Computed values

purple plague (AuAl2) (space group Fm-3m), Mg substituting for Al, 1 in 32; PET-OMat-S (machine-learned potential); substitution energy: 0.0 eV
TaNbCo3Cu (space group Amm2), W substituting for Ta, 1 in 6; PET-OMAD-S (machine-learned potential); substitution energy: 0.6 eV
MoSi2-type Ti2Pd (space group I4/mmm), Re substituting for Pd, 1 in 9; vdW-DF3-opt2 (remark: doubtful: it includes the strain energy of another functional's geometry); substitution energy: 0.5 eV
Mn₃Ir₅ (space group No. 65), Cu replacing Mn (next to 10 Ir and 2 Mn), 1 in 12; r2SCAN; substitution energy: 1.2 eV